Computed values

[PBE0-D3(BJ)] gaseous Ir(MeCp)(CO)2: magnitude of the dipole moment = 4.17 D, highest occupied molecular orbital (HOMO) energy = -5.98 eV, computed H-L gap = 5.23 eV, zero-point vibrational energy (ZPVE) = 340.5 kJ/mol, standard molar entropy at 298 K = 443 J/(mol K), ω of the strongest IR band (harmonic) = 2069 cm-1
[ωB97M-V without VV10//ωB97X-D3(BJ)] gaseous Hf(OMe)4(CO), name: carbonyltetramethoxohafnium: magnitude of the dipole moment = 1.05 D
[ωB97X-D3(BJ)] gaseous WO2Cl2: permanent electric dipole moment (μ) = 1.84 D
[PBE0-D3(BJ)] gaseous InH3(NCMe), NCMe: acetonitrile: magnitude of the dipole moment = 7.29 D, highest occupied molecular orbital (HOMO) energy = -7.11 eV, computed H-L gap = 6.37 eV, zero-point vibrational energy (ZPVE) = 168.7 kJ/mol, standard molar entropy at 298 K = 363 J/(mol K), ω of the strongest IR band (harmonic) = 1773 cm-1
[PBE0-D3(BJ)] gaseous [ZnClBr]2: magnitude of the dipole moment = 0.01 D, highest occupied molecular orbital (HOMO) energy = -8.38 eV, computed H-L gap = 6.44 eV, zero-point vibrational energy (ZPVE) = 12.9 kJ/mol, standard molar entropy at 298 K = 433 J/(mol K), ω of the strongest IR band (harmonic) = 345 cm-1
[scalar-relativistic r2SCAN] beryllium–oxygen neutral-atom pair in isolation, lowest-lying state found, taken as positive with the positive pole at O: electric dipole moment at an internuclear distance of 0.05 Å = 0.26 D, electric dipole moment at an internuclear distance of 0.07 Å = 0.45 D, electric dipole moment at an internuclear distance of 0.1 Å = 0.53 D, electric dipole moment at an internuclear distance of 0.125 Å = 0.40 D, electric dipole moment at an internuclear distance of 0.15 Å = 1.26 D, electric dipole moment at an internuclear distance of 0.2 Å = 5.68 D
[PBE0-D3(BJ)] gaseous BiF3: magnitude of the dipole moment = 5.01 D, highest occupied molecular orbital (HOMO) energy = -10.14 eV, computed H-L gap = 8.35 eV, zero-point vibrational energy (ZPVE) = 13.8 kJ/mol, standard molar entropy at 298 K = 315 J/(mol K), ω of the strongest IR band (harmonic) = 581 cm-1
[PBE0-D3(BJ)] gaseous SiMe3(NHMe): magnitude of the dipole moment = 0.54 D, highest occupied molecular orbital (HOMO) energy = -6.39 eV, computed H-L gap = 6.13 eV, zero-point vibrational energy (ZPVE) = 433.0 kJ/mol, standard molar entropy at 298 K = 414 J/(mol K), ω of the strongest IR band (harmonic) = 854 cm-1